Computed values

| Formula | Symmetry | Case | Method | Remark | Result |
|---|---|---|---|---|---|
| KZnP | P$\bar{6}$m2, hexagonal | (11$\bar{2}$0) surface, 12.1 Å film | LDA | doubtful: it includes the strain energy of another functional's geometry | surface energy 0.64 J/m² |
| RuCuZn$_2$ | Fm$\bar{3}$m, cubic | (1 1 0) surface, 8.3 Å film | N12 | doubtful: the average over energy may be far from the value at the Fermi level itself, and can even change the other way | density of states within about 0.2 eV of the Fermi level 0.481 states/eV per atom |
| Hf$_3$S$_2$SeTe$_3$ | P31m, trigonal | freestanding sheet, 1 layer | LDA | doubtful: it includes the strain energy of another functional's geometry | energy of formation -1.12 eV per atom |
| TaW5Mo6 | Immm | (001) surface, 20.1 Å film | r²SCAN | - | computed band gap 0.00 eV |
| Ta$_2$NbO$_6$ | P4$_2$/mnm, tetragonal | (1 0 0) surface, 9.9 Å film | LDA | - | ionization potential 5.27 eV |
| Li3NbO4 | I4/mmm | (100) surface, 6.1 Å film | r²SCAN | - | surface energy 0.81 J/m² |
| Mo$_2$ReSnS$_8$ | Cm, monoclinic | antimony replacing molybdenum, 1 in 4 | r²SCAN+rVV10 | - | lattice constant a 6.849 Å; lattice constant b 24.12 Å; lattice constant c 3.304 Å; mean distance from the doped site to its 6 nearest neighbours 2.583 Å; change in volume per atom 4.238 % |
| InAt$_3$ | C2/m, monoclinic | freestanding sheet, 1 layer | rVV10 | - | cleavage energy 0.29 J/m² |